Computed values

ordered Cd0.5Hg0.5Te (space group P4/mmm, #123) | MN12-L | electronic DOS in a window of about ±0.2 eV centered on the Fermi energy 0.452 states/eV per atom | ⟨vF⟩ 6.764 10⁵ m/s
Mo3Co2Cu3 (space group R32, #155) | DFT-PBEsol | ΔHf 0.34 eV/atom
Na2SnBrI3 (space group I4mm, #107), P = 1.5 GPa | DFT-HSE06 | a-axis length 6.026 Å | lattice parameter c 15.29 Å | ρ 3.742 g/cm3 | average distance from each atom to its closest neighbor 2.851 Å | smallest first-neighbour distance of tin 2.783 Å | longest Sn–X distance (X = first-shell neighbor) 3.093 Å
Fe9Al2Ge (space group P-3m1, #164) | PET-OMat-S (machine-learned potential) | bulk modulus 135 GPa